ordered ZnZr0.5Ti0.5 in P4mm; PBEsol; V/N 16.6 A^3/atom